DFT results

[r²SCAN] a-In-Zn-O (cation ratio In:Zn = 1:5), O atom (bonded to 3 In and 1 Zn; 2.84 Å from the defect) at an O vacancy (charge 0; the missing O was bonded to 2 In and 2 Zn; nearest metals Zn at 1.7 Å, In at 1.9 Å, In at 2.3 Å, Zn at 2.3 Å and Zn at 2.9 Å) (remark: such values missed their lab check; a learned potential made the glass; it may ionize in a larger cell): ¹⁷O quadrupole coupling C_Q (eQV_zz/h) = 2.75 MHz, electric-field-gradient (EFG) asymmetry η = 0.88
[HSE06 on r2SCAN geometries] amorphous InGaZnO4 (cooled at 3 K/ps), O atom (neighbours Ga at 1.77 Å (which has 3 O), Ga at 1.83 Å (4 O), Zn at 2.08 Å (5 O); 3.12 Å from the defect) at an O vacancy (charge +2; the missing O was bonded to 1 In, 1 Ga and 1 Zn; nearest metals In at 2.1 Å, Ga at 2.4 Å, Zn at 2.7 Å, Ga at 3.6 Å and Ga at 3.7 Å) (remark: such values missed their lab check; a learned potential made the glass; includes a lasting rearrangement of the glass): ¹⁷O quadrupole coupling C_Q (eQV_zz/h) = 6.15 MHz, electric-field-gradient (EFG) asymmetry η = 0.65
[r²SCAN] a-In-Ga-O (cation ratio In:Ga = 1:1), O atom (bonded to 2 In and 1 Ga; 3.16 Å from the defect) at an O vacancy (charge +2; the missing O was bonded to 4 In; nearest metals In at 2.1 Å, In at 2.2 Å, In at 2.2 Å, In at 2.2 Å and Ga at 3.4 Å) (remark: such values missed their lab check; a learned potential made the glass): ¹⁷O quadrupole coupling C_Q (eQV_zz/h) = 5.36 MHz, electric-field-gradient (EFG) asymmetry η = 0.37
[r²SCAN] a-In-Ga-O (cation ratio In:Ga = 1:5), O atom (bonded to 3 Ga at 1.82 to 1.93 Å), no defects, quench #8 (remark: such values missed their lab check; a learned potential made the glass): ¹⁷O quadrupole coupling C_Q (eQV_zz/h) = 5.62 MHz, electric-field-gradient (EFG) asymmetry η = 0.41
[HSE06 on r2SCAN geometries] amorphous oxide with a metal composition of In:Ga:Zn = 2:1:3, O atom (bonded to 1 In and 3 Zn; 2.80 Å from the defect) at interstitial H (charge -1; as H on metal; nearest metals Zn at 1.6 Å, In at 1.9 Å, Zn at 2.4 Å, Zn at 2.5 Å and Ga at 2.9 Å) (remark: such values missed their lab check; a learned potential made the glass; usually not the lowest form at this charge): ¹⁷O quadrupole coupling C_Q (eQV_zz/h) = 2.60 MHz
[HSE06 on r2SCAN geometries] amorphous In-Ga-Zn oxide (In:Ga:Zn = 2:1:2), O atom (bonded to 2 In, 1 Ga and 1 Zn at 1.87 to 2.38 Å), defect-free, quenched sample 5 (remark: such values missed their lab check; a learned potential made the glass): ¹⁷O quadrupole coupling C_Q (eQV_zz/h) = 3.66 MHz
[r²SCAN] a-Ga-Zn-O (cation ratio Ga:Zn = 1:2), O atom (bonded to 1 Ga and 3 Zn at 1.89 to 2.01 Å), no defects, quench #5 (remark: such values missed their lab check; a learned potential made the glass): ¹⁷O quadrupole coupling C_Q (eQV_zz/h) = -2.29 MHz, electric-field-gradient (EFG) asymmetry η = 0.73
[LAK on r2SCAN geometries] amorphous In-Ga-Zn oxide (In:Ga:Zn = 2:3:1), O atom (bonded to 1 In and 2 Ga; 2.68 Å from the defect) at an O vacancy holding two H (charge 0; as two H on metals; the missing O was bonded to 1 In and 2 Ga; nearest metals Ga at 2.0 Å, In at 2.1 Å, Ga at 2.5 Å, In at 3.0 Å and Ga at 3.4 Å) (remark: such values missed their lab check; a learned potential made the glass): ¹⁷O quadrupole coupling C_Q (eQV_zz/h) = 4.83 MHz
[r²SCAN] amorphous oxide with a metal composition of In:Ga:Zn = 1:4:1, O atom (bonded to 1 In and 3 Ga; 2.83 Å from the defect) at interstitial H (charge -1; as H on metal; nearest metals Ga at 1.7 Å, Zn at 1.8 Å, Ga at 2.8 Å, Ga at 3.0 Å and Ga at 3.1 Å) (remark: such values missed their lab check; a learned potential made the glass; usually not the lowest form at this charge): ¹⁷O quadrupole coupling C_Q (eQV_zz/h) = 2.39 MHz, electric-field-gradient (EFG) asymmetry η = 0.34
[HSE06 on r2SCAN geometries] a-In-Zn-O (cation ratio In:Zn = 5:1), O atom (bonded to 3 In; to 4 In without the defect; 2.99 Å from the defect) at two interstitial H from a split H2 (charge 0; as one H on metal and a hydroxyl; the metals nearest to either H are In at 1.8 Å, Zn at 2.3 Å, In at 2.6 Å, In at 2.8 Å and In at 3.2 Å) (remark: such values missed their lab check; a learned potential made the glass): ¹⁷O quadrupole coupling C_Q (eQV_zz/h) = 2.03 MHz
[r²SCAN] amorphous In-Ga-Zn oxide (In:Ga:Zn = 3:2:1), O atom (bonded to 2 In and 2 Ga at 1.84 to 2.23 Å), defect-free, quenched sample 6 (remark: such values missed their lab check; a learned potential made the glass): ¹⁷O quadrupole coupling C_Q (eQV_zz/h) = 2.21 MHz, electric-field-gradient (EFG) asymmetry η = 0.73
[HSE06 on r2SCAN geometries] amorphous Ga-Zn oxide (Ga:Zn = 2:1), O atom (bonded to 2 Ga and 1 Zn at 1.79 to 1.90 Å), defect-free, quenched sample 4 (remark: such values missed their lab check; a learned potential made the glass): ¹⁷O quadrupole coupling C_Q (eQV_zz/h) = 5.72 MHz